| Formula | Symmetry | Theory | Result |
|---|---|---|---|
| Sr2CaPtO6 | P21/c | r²SCAN | avg. Bader charge (Sr) 1.63 e; avg. Bader charge (Ca) 1.56 e; avg. Bader charge (Pt) 1.99 e; avg. Bader charge (O) -1.13 e |
| Mg$_3$In$_3$Sn$_2$ | Pmmm, #47 | r²SCAN | mean atomic volume 23.9 Å^3/atom |
| Sr3Ga3TaSi2O14 | P321 | r²SCAN | electron occupation of the 4s subshell per gallium atom 0.5; Ga 4s-band center vs. VBM (occupied states) -5.59 eV; electron occupation of the 4p subshell per gallium atom 0.8; Ga 4p-band center vs. VBM (occupied states) -3.33 eV; electron occupation of the 5d subshell per tantalum atom 2.3; Ta 5d-band center vs. VBM (occupied states) -3.18 eV |
| Nb4CTe5 | C2/m | r²SCAN | electron occupation of the 5p subshell per tellurium atom 4.2; occupied Te 5p band center relative to the Fermi level -3.25 eV |